We ran SevenNet-l3i5 (machine-learned potential) on Al2PBi (R-3m, No. 166) and found that its average volume per atom is 21.4 Å3/atom.

We ran DFT-PBE on SiPb (I-4m2) and found that its average volume per atom is 24.7 Å3/atom.

We ran PET-OMat-S (machine-learned potential) on PdCoNi6 (P4/mmm) and found that its average volume per atom is 11.4 Å3/atom.

When Cu3Sb2P4 (P-43m, No. 215) is calculated with DFT-PBEsol, the average volume per atom is 20.8 Å3/atom.